First-principles data

MnCo$_{8}$ in I4/mmm by vdW-DF2 → density of states within about 0.2 eV of the Fermi energy 1.270 states/eV per atom, spin polarization near the Fermi level -43.84 %, largest local spin magnetic moment μ$_{spin}$ 2.868 μ_B
V$_{3}$Al(110) surface in P4/mmm, slab thickness = 4.3 Å by GGA-PBEsol → density of states within about 0.2 eV of the Fermi energy 1.519 states/eV per atom
Sc3Ga4Ge2 in P-62m, (10-10) surface, 17.8 Å film by GGA-PBEsol → density of states within about 0.2 eV of the Fermi energy 0.544 states/eV per atom
americium oxychloride(101) surface in P4/nmm, slab thickness = 10.2 Å by GGA-PBEsol (remark: doubtful) → density of states within about 0.2 eV of the Fermi energy 1.377 states/eV per atom, spin polarization near the Fermi level 100 %
Ru$_{4}$FeGa$_{5}$ in P4/mmm by r2SCAN meta-GGA → density of states within about 0.2 eV of the Fermi energy 0.727 states/eV per atom, spin polarization near the Fermi level -21.70 %, largest local spin magnetic moment μ$_{spin}$ 2.219 μ_B
VRh(100) surface in Cmmm, slab thickness = 17.3 Å by vdW-DF → density of states within about 0.2 eV of the Fermi energy 1.110 states/eV per atom
In$_{3}$Al$_{2}$P$_{5}$(100) surface in C2/m, slab thickness = 16.2 Å by GGA-PBEsol (remark: doubtful) → density of states within about 0.2 eV of the Fermi energy 0.298 states/eV per atom
Au$_{3}$Sn$_{2}$Bi$_{2}$(110) surface in C2/m, slab thickness = 8.1 Å by HSE06 hybrid DFT (remark: doubtful) → density of states within about 0.2 eV of the Fermi energy 0.359 states/eV per atom
LaZn$_{2}$In(001) surface in Pmma, slab thickness = 15.3 Å by HSE06 hybrid DFT → density of states within about 0.2 eV of the Fermi energy 0.407 states/eV per atom
UPt(11$\bar{2}$0) surface in R$\bar{3}$m, slab thickness = 7.1 Å by HSE06 hybrid DFT → density of states within about 0.2 eV of the Fermi energy 0.637 states/eV per atom, spin polarization near the Fermi level -2.04 %, largest local spin magnetic moment μ$_{spin}$ 2.230 μ_B
RhZn$_{2}$Ga(0001) surface in P6$_{3}$/mmc, slab thickness = 11.9 Å by r²SCAN+D3(BJ) → density of states within about 0.2 eV of the Fermi energy 0.467 states/eV per atom
YNiP$_{2}$(100) surface in I$\bar{4}$m2, slab thickness = 5.7 Å by r²SCAN+rVV10 → density of states within about 0.2 eV of the Fermi energy 0.534 states/eV per atom
PdAu4Ag3, (100) film, about 10 Å thick ({110} on the underlying tetragonal axes), with Cu for the outermost Ag by HISS → density of states within about 0.2 eV of the Fermi energy 0.197 states/eV per atom
Pt$_{4}$Pd$_{3}$Sb(100) surface in I4/mmm, slab thickness = 4.0 Å by GGA-PBEsol → density of states within about 0.2 eV of the Fermi energy 1.374 states/eV per atom
Sc$_{2}$MoSi$_{2}$(100) surface in P4/mbm, slab thickness = 10.0 Å by MS1 → density of states within about 0.2 eV of the Fermi energy 0.692 states/eV per atom
YIr2GaSi in P4/nmm, (100) surface, 8.1 Å film by GGA-PBEsol → density of states within about 0.2 eV of the Fermi energy 0.614 states/eV per atom